Computed values

Calculations on one Kr atom in organosilicate glass (SiCOH) with one methyl group to each Si (modelled as Si22C22O33H66) (at one cell's lowest site, centred 2.41 Å from the nearest atom of the undisturbed glass, closest contact Kr to H 2.82 Å) with r²SCAN on r²SCAN+rVV10 geometries (remark: not checked against measurements; the glass is a bond-switching model) yield a solution energy (from the free gas, negative if bound) of 0.06 eV.

Calculations on an N atom (in C2H6N; bonded to 2 C, and to Si of the surface) of reacted Ti(NMe2)4 (split into C6H18FN3Ti (with F from the slab, with no bond to the surface) and C2H6N (on Si)) on Si(100)-(2×1) with two F atoms per dimer, one at each end (coverage 0.85 per nm²) with HSE06 ΔSCF on r²SCAN+rVV10 geometries (remark: not checked against measurements; other products may be lower) yield a core-level N 1s binding-energy shift (relative to N bonded to 2 C and Ti in gaseous Ti(NMe2)4) of 1.37 eV.